{"compound": "amorphous Ga-Zn-O with Ga:Zn = 1:1", "system": "O atom (bonded to 1 Ga and 3 Zn; 2.84 Å from the defect) at an O vacancy holding one H (charge -1; as H on metal; the missing O was bonded to 2 Ga and 1 Zn; nearest metals Ga at 1.7 Å, Ga at 2.0 Å, Zn at 2.2 Å, Ga at 3.6 Å and Ga at 3.6 Å)", "method": "r2SCAN", "remark": "not checked against measurements; a learned potential made the glass; metals trap two of the electrons; without the cell's charged background, about 0.2 eV higher per unit of positive charge; with the core hole its sign may differ", "initial-state O 1s core-level binding energy shift relative to the O average in the defect-free film [eV]": 0.37, "O 1s binding energy shift in the initial-state approximation, relative to the same atom without the defect [eV]": -0.23}
{"compound": "amorphous Ga-Zn oxide (Ga:Zn = 1:5)", "system": "O atom (bonded to 1 Ga and 2 Zn; 2.87 Å from the defect) at an O vacancy holding one H (charge -1; as H on metal; the missing O was bonded to 1 Ga and 3 Zn; nearest metals Zn at 1.6 Å, Zn at 2.2 Å, Zn at 2.2 Å, Ga at 2.3 Å and Zn at 3.3 Å)", "method": "r2SCAN", "remark": "not checked against measurements; a learned potential made the glass; it may ionize in a larger cell; metals trap two of the electrons, and in HSE06 such forms are almost never as stable as charge +1; without the cell's charged background, about 0.2 eV higher per unit of positive charge; with the core hole its sign may differ", "initial-state O 1s core-level binding energy shift relative to the O average in the defect-free film [eV]": -0.67, "O 1s binding energy shift in the initial-state approximation, relative to the same atom without the defect [eV]": -0.46}
{"compound": "amorphous In-Ga-O with In:Ga = 1:5", "system": "O atom (bonded to 3 Ga; 2.78 Å from the defect) at an O vacancy (charge +2; the missing O was bonded to 3 Ga; nearest metals Ga at 1.8 Å, Ga at 2.3 Å, Ga at 2.4 Å, Ga at 2.5 Å and In at 3.5 Å)", "method": "r2SCAN", "remark": "not checked against measurements; a learned potential made the glass; without the cell's charged background, about 0.2 eV higher per unit of positive charge; with the core hole its sign may differ", "initial-state O 1s core-level binding energy shift relative to the O average in the defect-free film [eV]": 0.33, "O 1s binding energy shift in the initial-state approximation, relative to the same atom without the defect [eV]": 0.33}
{"compound": "amorphous In-Ga oxide (In:Ga = 1:2)", "system": "O atom (bonded to 2 In and 2 Ga; 3.83 Å from the defect) at an O vacancy (charge 0; the missing O was bonded to 3 In and 1 Ga; nearest metals Ga at 1.8 Å, In at 2.0 Å, In at 2.0 Å, In at 2.8 Å and In at 3.6 Å)", "method": "r2SCAN", "remark": "not checked against measurements; a learned potential made the glass; with the core hole its sign may differ", "initial-state O 1s core-level binding energy shift relative to the O average in the defect-free film [eV]": 0.30, "O 1s binding energy shift in the initial-state approximation, relative to the same atom without the defect [eV]": -0.18}
{"compound": "amorphous In-Zn oxide (In:Zn = 1:3)", "system": "O atom (bonded to 1 In and 3 Zn; 3.63 Å from the defect) at interstitial H (charge +1; as a hydroxyl; nearest metals Zn at 2.2 Å, Zn at 2.5 Å, In at 2.7 Å, In at 2.8 Å and Zn at 2.8 Å)", "method": "r2SCAN", "remark": "not checked against measurements; a learned potential made the glass; without the cell's charged background, about 0.2 eV higher per unit of positive charge; with the core hole its sign may differ", "initial-state O 1s core-level binding energy shift relative to the O average in the defect-free film [eV]": 0.00, "O 1s binding energy shift in the initial-state approximation, relative to the same atom without the defect [eV]": 0.42}
{"compound": "amorphous Ga-Zn-O with Ga:Zn = 5:1", "system": "O atom (bonded to 3 Ga; 2.56 Å from the defect) at interstitial H (charge -1; as H on metal; nearest metals Ga at 1.5 Å, Ga at 2.7 Å, Ga at 2.8 Å, Ga at 3.2 Å and Zn at 3.4 Å)", "method": "r2SCAN", "remark": "not checked against measurements; a learned potential made the glass; usually not the lowest form at this charge; without the cell's charged background, about 0.2 eV higher per unit of positive charge; with the core hole its sign may differ", "initial-state O 1s core-level binding energy shift relative to the O average in the defect-free film [eV]": 0.53, "O 1s binding energy shift in the initial-state approximation, relative to the same atom without the defect [eV]": -0.08}
{"compound": "amorphous In-Ga-O with In:Ga = 2:1", "system": "O atom (bonded to 2 In and 1 Ga; to 4 In without the defect; 3.55 Å from the defect) at interstitial H (charge -1; as a hydroxyl; nearest metals In at 2.4 Å, In at 2.5 Å, In at 2.5 Å, In at 2.6 Å and Ga at 3.0 Å)", "method": "r2SCAN", "remark": "not checked against measurements; a learned potential made the glass; metals trap two of the electrons, and in HSE06 such forms are almost never as stable as charge +1; includes a lasting rearrangement of the glass; without the cell's charged background, about 0.2 eV higher per unit of positive charge; with the core hole its sign may differ", "initial-state O 1s core-level binding energy shift relative to the O average in the defect-free film [eV]": -0.61, "O 1s binding energy shift in the initial-state approximation, relative to the same atom without the defect [eV]": -0.59}
{"compound": "amorphous In-Ga-Zn-O (In:Ga:Zn = 2:1:3)", "system": "O atom (bonded to 4 In; 2.99 Å from the defect) at interstitial H (charge +1; as a hydroxyl; nearest metals Zn at 2.5 Å, Zn at 2.5 Å, Zn at 2.6 Å, In at 2.7 Å and In at 3.2 Å)", "method": "r2SCAN", "remark": "not checked against measurements; a learned potential made the glass; includes a lasting rearrangement of the glass; without the cell's charged background, about 0.2 eV higher per unit of positive charge; with the core hole its sign may differ", "initial-state O 1s core-level binding energy shift relative to the O average in the defect-free film [eV]": 0.26, "O 1s binding energy shift in the initial-state approximation, relative to the same atom without the defect [eV]": 0.10}
{"compound": "amorphous In-Ga-Zn oxide (In:Ga:Zn = 1:3:2)", "system": "O atom (neighbours Ga at 1.86 Å (which has 4 O), Ga at 2.04 Å (5 O), Zn at 2.14 Å (5 O), In at 2.41 Å (6 O); 2.33 Å from the defect) at an O vacancy (charge +2; the missing O was bonded to 2 Ga and 1 Zn; nearest metals Ga at 2.0 Å, Zn at 2.2 Å, Ga at 2.2 Å, Ga at 2.9 Å and Ga at 2.9 Å)", "method": "r2SCAN", "remark": "not checked against measurements; a learned potential made the glass; without the cell's charged background, about 0.2 eV higher per unit of positive charge; with the core hole its sign may differ", "initial-state O 1s core-level binding energy shift relative to the O average in the defect-free film [eV]": 0.77, "O 1s binding energy shift in the initial-state approximation, relative to the same atom without the defect [eV]": 0.69}
{"compound": "amorphous form of Ga2O3", "system": "O atom (bonded to 3 Ga; 3.10 Å from the defect) at interstitial H (charge -1; as a hydroxyl; nearest metals Ga at 2.5 Å, Ga at 2.5 Å, Ga at 2.8 Å, Ga at 2.9 Å and Ga at 3.1 Å)", "method": "r2SCAN", "remark": "not checked against measurements; a learned potential made the glass; metals trap two of the electrons; without the cell's charged background, about 0.2 eV higher per unit of positive charge; with the core hole its sign may differ", "initial-state O 1s core-level binding energy shift relative to the O average in the defect-free film [eV]": -0.36, "O 1s binding energy shift in the initial-state approximation, relative to the same atom without the defect [eV]": -0.17}
{"compound": "amorphous In-Zn-O with In:Zn = 2:1", "system": "O atom (bonded to 2 In and 2 Zn; 3.09 Å from the defect) at interstitial H (charge -1; as H on metal; nearest metals In at 2.0 Å, In at 2.1 Å, In at 2.8 Å, In at 3.0 Å and Zn at 3.0 Å)", "method": "r2SCAN", "remark": "not checked against measurements; a learned potential made the glass; usually not the lowest form at this charge; includes a lasting rearrangement of the glass; without the cell's charged background, about 0.2 eV higher per unit of positive charge; with the core hole its sign may differ", "initial-state O 1s core-level binding energy shift relative to the O average in the defect-free film [eV]": 0.29, "O 1s binding energy shift in the initial-state approximation, relative to the same atom without the defect [eV]": 0.14}
{"compound": "amorphous In-Zn-O with In:Zn = 1:2", "system": "O atom (bonded to 4 Zn; 3.09 Å from the defect) at an O vacancy (charge 0; the missing O was bonded to 1 In and 3 Zn; nearest metals Zn at 1.6 Å, In at 1.6 Å, Zn at 2.2 Å, Zn at 2.8 Å and In at 3.3 Å)", "method": "r2SCAN", "remark": "not checked against measurements; a learned potential made the glass; it may ionize in a larger cell; with the core hole its sign may differ", "initial-state O 1s core-level binding energy shift relative to the O average in the defect-free film [eV]": -0.01, "O 1s binding energy shift in the initial-state approximation, relative to the same atom without the defect [eV]": -0.20}
{"compound": "amorphous In-Ga-Zn-O (In:Ga:Zn = 4:2:3)", "system": "O atom (bonded to 2 In and 2 Zn; 2.49 Å from the defect) at an O vacancy with one H 3.5 Å away (charge -1; as H on metal; the missing O was bonded to 3 In and 1 Zn; the metals nearest to the vacant site are In at 1.9 Å, In at 2.2 Å, In at 2.2 Å, In at 2.4 Å and Zn at 2.9 Å)", "method": "r2SCAN", "remark": "not checked against measurements; a learned potential made the glass; it may ionize in a larger cell; metals trap two of the electrons, and in HSE06 such forms are almost never as stable as charge +1; without the cell's charged background, about 0.2 eV higher per unit of positive charge; with the core hole its sign may differ", "initial-state O 1s core-level binding energy shift relative to the O average in the defect-free film [eV]": -0.60, "O 1s binding energy shift in the initial-state approximation, relative to the same atom without the defect [eV]": -0.09}
{"compound": "amorphous InGaZnO4 generated with a cooling rate of 3 K/ps", "system": "interstitial H (charge -1; with two electrons trapped on metals)", "method": "r2SCAN", "remark": "not checked against measurements; a learned potential made the glass; without the cell's charged background, about 0.2 eV higher per unit of positive charge; with the core hole its sign may differ; some sites may ionize in a larger cell; some sites aren't minima in HSE06; most sites include a lasting rearrangement of the glass; most sites are probably less stable than at charge +1", "initial-state ΔEB(O 1s) (mean for non-hydroxyl O within 4 Å of the defect, referenced to the same atoms in the defect-free cell, averaged over 33 sites) [eV]": -0.03, "O 1s core-level shift ΔEB in the initial-state approximation, averaged over O within 4 Å of the defect excluding hydroxyl groups and referenced to those atoms without the defect (lowest value among 33 sites) [eV]": -0.32, "initial-state O 1s binding energy shift (averaged over non-hydroxyl O within 4 Å of the defect, relative to the same atoms in the defect-free structure, maximum of 33 sites) [eV]": 0.28}
{"compound": "amorphous Ga-Zn-O with Ga:Zn = 1:2", "system": "O atom (neighbours Zn at 1.95 Å (which has 4 O), Zn at 2.00 Å (4 O), Ga at 2.04 Å (4 O), Zn at 2.05 Å (4 O); 2.57 Å from the defect) at interstitial H (charge -1; as H on metal; nearest metals Ga at 1.7 Å, Zn at 1.7 Å, Ga at 2.6 Å, Zn at 2.9 Å and Zn at 3.3 Å)", "method": "r2SCAN", "remark": "not checked against measurements; a learned potential made the glass; usually not the lowest form at this charge; without the cell's charged background, about 0.2 eV higher per unit of positive charge; with the core hole its sign may differ", "initial-state O 1s core-level binding energy shift relative to the O average in the defect-free film [eV]": 0.14, "O 1s binding energy shift in the initial-state approximation, relative to the same atom without the defect [eV]": 0.44}
{"compound": "amorphous In-Ga-Zn-O (In:Ga:Zn = 3:2:1)", "system": "O atom (bonded to 3 In; 3.50 Å from the defect) at interstitial H (charge -1; as H on metal; nearest metals In at 1.8 Å, In at 1.9 Å, In at 2.7 Å, In at 3.0 Å and Zn at 3.2 Å)", "method": "r2SCAN", "remark": "not checked against measurements; a learned potential made the glass; usually not the lowest form at this charge; without the cell's charged background, about 0.2 eV higher per unit of positive charge; with the core hole its sign may differ", "initial-state O 1s core-level binding energy shift relative to the O average in the defect-free film [eV]": -0.33, "O 1s binding energy shift in the initial-state approximation, relative to the same atom without the defect [eV]": -0.05}